With r²SCAN, we obtain for yttrium-doped wurtzite Al0.83Sc0.17N (2.08% of cation sites) (stress-free, Al39Sc8YN48 SQS supercell, one configuration, monodomain) (remark: not checked against measurements) an elastic constant C11 of 340 GPa, an elastic constant C12 of 141 GPa, an elastic constant C13 of 123 GPa, an elastic constant C33 of 281 GPa and an elastic constant C44 of 104 GPa.
With HSE06, we obtain for polar orthorhombic (Pca21) ZrO2 with Se on 6.25% of the anion sites (zero external stress, Zr32O60Se4 periodic cell, one domain, index 1 for the long axis and 3 for the polar axis, pointing along P relative to fluorite) (remark: not checked against measurements) an elastic constant C11 of 327 GPa, an elastic constant C22 of 354 GPa, an elastic constant C33 of 284 GPa, an elastic constant C23 of 102 GPa, an elastic constant C13 of 85 GPa and an elastic constant C12 of 123 GPa.
With PBEsol, we obtain for N-doped Pca2₁ HfO2 with N substituting on 3.12% of the anion sublattice and compensating O vacancies on 1.56% of O sites (zero external stress, Hf32O61N2 periodic cell, one domain, index 1 for the long axis and 3 for the polar axis, pointing along P relative to fluorite) (remark: not checked against measurements) an elastic constant C11 of 393 GPa, an elastic constant C22 of 394 GPa, an elastic constant C33 of 398 GPa, an elastic constant C23 of 134 GPa, an elastic constant C13 of 122 GPa and an elastic constant C12 of 154 GPa.
Calculations on wz-Al0.75Sc0.25N alloyed with As at an anion fraction of 8.33% (stress-free, Al36Sc12N44As4 SQS supercell, one configuration, monodomain) with r²SCAN (remark: not checked against measurements) yield an elastic constant C11 of 305 GPa, an elastic constant C12 of 142 GPa, an elastic constant C13 of 107 GPa, an elastic constant C33 of 246 GPa and an elastic constant C44 of 95 GPa.
With PBEsol, we obtain for wurtzite AlN co-doped with Be on 8.33% of cation sites and O on 8.33% of anion sites (stress-free, Al44Be4N44O4 SQS supercell, one configuration, monodomain) (remark: not checked against measurements) an elastic constant C11 of 335 GPa, an elastic constant C12 of 112 GPa, an elastic constant C13 of 95 GPa, an elastic constant C33 of 342 GPa and an elastic constant C44 of 106 GPa.
With LDA, we obtain for wurtzite GaN with Mg on 16.7% of the cation sites and Si on 16.7% of the cation sites ((0001) film at -2% biaxial strain, one quasi-random Ga32Mg8Si8N48 cell, single domain) (remark: not checked against measurements) an elastic constant C11 of 376 GPa, an elastic constant C12 of 162 GPa, an elastic constant C13 of 109 GPa, an elastic constant C33 of 406 GPa and an elastic constant C44 of 87 GPa.
Calculations on polar orthorhombic (Pca21) Hf0.5Zr0.5O2 with Gd on 12.5% of the cation sites and compensating vacancies on 3.12% of the O sites ((111) film at +2% biaxial strain, one quasi-random Hf14Zr14Gd4O62 cell, single domain, axis 1 the long one and 3 along the polarization as counted from fluorite) with PBEsol (remark: not checked against measurements; the polar phase is strongly distorted) yield an elastic constant C11 of 264 GPa, an elastic constant C22 of 349 GPa, an elastic constant C33 of 355 GPa, an elastic constant C23 of 118 GPa, an elastic constant C13 of 84 GPa and an elastic constant C12 of 105 GPa.
Calculations on polar orthorhombic (Pca21) HfO2 with Ce on 12.5% of the cation sites ((111) film at 0% biaxial strain, one quasi-random Hf28Ce4O64 cell, single domain, axis 1 the long one and 3 along the polarization as counted from fluorite) with LDA (remark: not checked against measurements) yield an elastic constant C11 of 395 GPa, an elastic constant C22 of 402 GPa, an elastic constant C33 of 393 GPa, an elastic constant C23 of 147 GPa, an elastic constant C13 of 139 GPa and an elastic constant C12 of 165 GPa.
With r2SCAN+rVV10, we obtain for polar orthorhombic Hf0.5Zr0.5O2 (space group 29) with cation-site Sr at 6.25% and compensating O vacancies on 3.12% of the O sublattice (coherently strained (111) film, -2% biaxial, disorder represented by one Hf15Zr15Sr2O62 quasirandom cell, single ferroelectric domain, 1-axis long, 3-axis parallel to the fluorite-referenced polarization) (remark: not checked against measurements) an elastic constant C11 of 383 GPa, an elastic constant C22 of 369 GPa, an elastic constant C33 of 369 GPa, an elastic constant C23 of 127 GPa, an elastic constant C13 of 134 GPa and an elastic constant C12 of 163 GPa.
Calculations on polar orthorhombic Hf0.5Zr0.5O2 (space group 29) with cation-site Tb at 12.5% and compensating O vacancies on 3.12% of the O sublattice (fully relaxed (zero stress), one Hf14Zr14Tb4O62 SQS realization, single ferroelectric domain, Voigt axes 1 ∥ long lattice vector and 3 ∥ P counted from fluorite) with PBEsol (remark: not checked against measurements) yield an elastic constant C11 of 318 GPa, an elastic constant C22 of 364 GPa, an elastic constant C33 of 367 GPa, an elastic constant C23 of 130 GPa, an elastic constant C13 of 114 GPa and an elastic constant C12 of 141 GPa.
Calculations on wurtzite GaN with Hf on 18.8% of the cation sites and compensating vacancies on 6.25% of the cation sites (stress-free, one quasi-random Ga36Hf9N48 cell, single domain) with PBEsol (remark: not checked against measurements) yield an elastic constant C11 of 266 GPa, an elastic constant C12 of 120 GPa, an elastic constant C13 of 102 GPa, an elastic constant C33 of 204 GPa and an elastic constant C44 of 70 GPa.
Calculations on polar orthorhombic HfO2 (space group 29) with cation-site Sr at 3.12% and compensating O vacancies on 1.56% of the O sublattice (coherently strained (111) film, -2% biaxial, disorder represented by one Hf31SrO63 quasirandom cell, single ferroelectric domain, 1-axis long, 3-axis parallel to the fluorite-referenced polarization) with PBEsol (remark: not checked against measurements) yield an elastic constant C11 of 413 GPa, an elastic constant C22 of 383 GPa, an elastic constant C33 of 371 GPa, an elastic constant C23 of 130 GPa, an elastic constant C13 of 134 GPa and an elastic constant C12 of 169 GPa.
With PBEsol, we obtain for wurtzite Al0.75Sc0.25N with Zr on 6.25% of the cation sites and compensating vacancies on 2.08% of the cation sites ((0001) film at +1% biaxial strain, one quasi-random Al32Sc12Zr3N48 cell, single domain) (remark: not checked against measurements) an elastic constant C11 of 279 GPa, an elastic constant C12 of 144 GPa, an elastic constant C13 of 126 GPa, an elastic constant C33 of 170 GPa and an elastic constant C44 of 106 GPa.
With r2SCAN+rVV10, we obtain for the ferroelectric orthorhombic phase of HfO2 with 75% Zr on cation sites, the dopants filling neighbouring cation layers perpendicular to [100] one after another (zero external stress, Zr24Hf8O64 periodic cell, one domain, index 1 for the long axis and 3 for the polar axis, pointing along P relative to fluorite) (remark: not checked against measurements) an elastic constant C11 of 388 GPa, an elastic constant C22 of 396 GPa, an elastic constant C33 of 382 GPa, an elastic constant C23 of 128 GPa, an elastic constant C13 of 113 GPa and an elastic constant C12 of 151 GPa.
With HSE06, we obtain for wurtzite AlN with Sc on 25% of the cation sites, with the dopants filling adjacent basal planes in turn (stress-free, Al36Sc12N48 cell, single domain) an elastic constant C11 of 337 GPa, an elastic constant C12 of 123 GPa, an elastic constant C13 of 120 GPa, an elastic constant C33 of 309 GPa and an elastic constant C44 of 70 GPa.
With r²SCAN, we obtain for wurtzite GaN with Mg on 4.17% of the cation sites and Sn on 4.17% of the cation sites (stress-free, one quasi-random Ga44Mg2Sn2N48 cell, single domain) (remark: not checked against measurements) an elastic constant C11 of 346 GPa, an elastic constant C12 of 129 GPa, an elastic constant C13 of 94 GPa, an elastic constant C33 of 377 GPa and an elastic constant C44 of 93 GPa.